Calculated properties

formula  symmetry  case  theory  remark  E_form [eV/atom]  observed
trigonal CdGe2Cl6  P-3m1, #164  -  DFT-PBE  doubtful: it includes the strain energy of another functional's geometry  -0.91  -
hexagonal ZrN  P63/mmc, #194  initial symmetry P-3m1  PET-OMAD-S (machine-learned potential)  -  -1.94  ZrN (B1, Fm-3m): formation enthalpy -365.5 kJ/mol, or -1.894 eV/atom